Calculated properties

At the r2SCAN+rVV10 level, non-crystalline Sb22Se78 (remark: a learned potential made the glass; this method failed its lab check; its conductivities tend to be low) shows a vibrational thermal conductivity at 100 K in the Allen–Feldman model of 0.130 W/m-K, a vibrational thermal conductivity at 150 K in the Allen–Feldman model of 0.136 W/m-K, a vibrational thermal conductivity at 200 K in the Allen–Feldman model of 0.139 W/m-K, a vibrational thermal conductivity at 250 K in the Allen–Feldman model of 0.140 W/m-K, a vibrational thermal conductivity at 400 K in the Allen–Feldman model of 0.141 W/m-K and a vibrational thermal conductivity at 500 K in the Allen–Feldman model of 0.142 W/m-K.

At the r2SCAN+rVV10 level, non-crystalline 34.6HfO2·32.4ZrO2·11.7La2O3·21.2TiO2 (remark: a learned potential made the glass; this method failed its lab check; its conductivities tend to be low) shows a vibrational thermal conductivity at 100 K in the Allen–Feldman model of 0.412 W/m-K, a vibrational thermal conductivity at 150 K in the Allen–Feldman model of 0.577 W/m-K, a vibrational thermal conductivity at 200 K in the Allen–Feldman model of 0.700 W/m-K, a vibrational thermal conductivity at 250 K in the Allen–Feldman model of 0.787 W/m-K, a vibrational thermal conductivity at 400 K in the Allen–Feldman model of 0.925 W/m-K and a vibrational thermal conductivity at 500 K in the Allen–Feldman model of 0.966 W/m-K.